Calculated properties

With RPBE//rev-vdW-DF2, we obtain for C₂H₅ on Ru(0001) with preadsorbed ethylbenzene (1.3 molecules/nm²) (1.59 nm² cell, PhEt: ethylbenzene) (remark: the same calculation in rev-vdW-DF2 missed its lab check on clean surfaces; the clean surface's cell may differ in width) a ΔE_ads relative to the clean surface (positive = weaker adsorption) of 0.26 eV.

With r2SCAN+rVV10//rev-vdW-DF2, we obtain for C₂H₅* on C₆H₆-precovered Mo(110), 1.7 C₆H₆ nm⁻² (supercell area of 1.75 nm²) (remark: the same calculation in rev-vdW-DF2 missed its lab check on clean surfaces; the clean surface's cell may differ in width) a ΔE_ads relative to the clean surface (positive = weaker adsorption) of 0.20 eV.

Calculations on MeCp-precovered Ir(111) (1.9 ligands/nm²) with adsorbed CH₂ (supercell area of 1.61 nm²) with optB88-vdW//rev-vdW-DF2 (remark: the same calculation in rev-vdW-DF2 missed its lab check on clean surfaces; an adsorbed state may be short-lived; the clean surface's cell may differ in width) yield a ΔE_ads relative to the clean surface (positive = weaker adsorption) of 0.08 eV.

Calculations on SiH3SiH2SiH2 adsorbed on Co/Si-terminated CoSi(100) precovered with 3.4 CH2CHCH2 per nm² (1.17 nm² cell) with r2SCAN+rVV10//rev-vdW-DF2 (remark: the same calculation in rev-vdW-DF2 missed its lab check on clean surfaces; the layer rearranges into a higher form than its reference, and a lower one may exist; an adsorbate has partly split; an adsorbed state may be short-lived; the slab's lower magnetic state isn't used) yield a ΔE_ads relative to the clean surface (positive = weaker adsorption) of 2.31 eV.

With optB88-vdW//rev-vdW-DF2, we obtain for Ti(CH3CH(CH3)O)4 adsorbed on Si-terminated C54-TiSi2(111) precovered with 4.4 I per nm² (supercell area of 1.82 nm²) (remark: the same calculation in rev-vdW-DF2 missed its lab check on clean surfaces; it binds differently on the clean surface) a ΔE_ads relative to the clean surface (positive = weaker adsorption) of 1.12 eV.

Calculations on adsorbed CH₂CH₂OH on Rh(111) bearing 1.3 preadsorbed 1,1,1,5,5,5-hexafluoroacetylacetonate (hfac) groups per nm² (1.57 nm² cell, hfac: hexafluoroacetylacetonate) with rev-vdW-DF2 (remark: this method missed its lab check on clean surfaces; the clean surface's cell may differ in width) yield a ΔE_ads relative to the clean surface (positive = weaker adsorption) of -0.36 eV.

Calculations on SiHCl₂ on the Si-terminated tetragonal MoSi₂(112) surface at an initial I coverage of 5.6 atoms/nm² (supercell area of 1.24 nm²) with RPBE//rev-vdW-DF2 (remark: the same calculation in rev-vdW-DF2 missed its lab check on clean surfaces; the surface itself rearranges; the layer rearranges into a higher form than its reference, and a lower one may exist; an adsorbed state may be short-lived; the search may have missed a lower arrangement of the layer) yield a ΔE_ads relative to the clean surface (positive = weaker adsorption) of 2.08 eV.

With rev-vdW-DF2, we obtain for Al(CH₃)₃ on I-precovered (6.6 nm⁻²) Al-terminated γ-TiAl(110) (supercell area of 1.37 nm²) (remark: this method missed its lab check on clean surfaces; the surface itself rearranges; an adsorbed state may be short-lived; may include a further rebuilding of the surface; it binds differently on the clean surface) a ΔE_ads relative to the clean surface (positive = weaker adsorption) of 0.45 eV.

Calculations on SiH2I2 adsorbed on Si-terminated IrSi(011) (axes b < a < c) precovered with 2.5 CH2CHCH2 per nm² (supercell area of 1.57 nm²) with RPBE//rev-vdW-DF2 (remark: the same calculation in rev-vdW-DF2 missed its lab check on clean surfaces; it may split as it lands; an adsorbed state may be short-lived; it binds differently on the clean surface) yield a ΔE_ads relative to the clean surface (positive = weaker adsorption) of 0.03 eV.

With optB88-vdW//rev-vdW-DF2, we obtain for MoOCl₄ on the Si-terminated (110) surface of Mo₃Si precovered with 7.4 Cl/nm² (supercell area of 1.35 nm²) (remark: the same calculation in rev-vdW-DF2 missed its lab check on clean surfaces; the layer rearranges into a higher form than its reference, and a lower one may exist; it binds differently on the clean surface) a ΔE_ads relative to the clean surface (positive = weaker adsorption) of 2.21 eV.

With r2SCAN+rVV10//rev-vdW-DF2, we obtain for NiCp(NO) adsorbed on Si-terminated NiSi2(111) precovered with 5.2 I per nm² (supercell area of 1.15 nm²) (remark: the same calculation in rev-vdW-DF2 missed its lab check on clean surfaces; an adsorbed state may be short-lived; it binds differently on the clean surface) a ΔE_ads relative to the clean surface (positive = weaker adsorption) of 0.88 eV.

Calculations on SiH₂Cl₂* on Si-terminated TaSi₂(101̄2) precovered with 11.8 Si*/nm² (supercell area of 1.53 nm²) with r2SCAN+rVV10//rev-vdW-DF2 (remark: the same calculation in rev-vdW-DF2 missed its lab check on clean surfaces; an adsorbed state may be short-lived; it binds differently on the clean surface) yield a ΔE_ads relative to the clean surface (positive = weaker adsorption) of 0.43 eV.